[r2SCAN+rVV10] H-passivated 4H-SiC(0001) surface with bilayer steps, reaction Al(CH3)3(g) + H* → Al(CH3)2* + CH4(g) (exchange with a surface group; the two bonds swap partners) at a surface C atom at a step's edge, 2.62 nm² cell (remark: not checked against measurements): barrier height referenced to the adsorbed state = 1.80 eV, energy of the transition state above the separated reactants = 1.31 eV, reverse barrier height with respect to the products in their adsorbed state = 2.06 eV, effective energy barrier including the desorption step (largest climb from any state to any later state) = 1.80 eV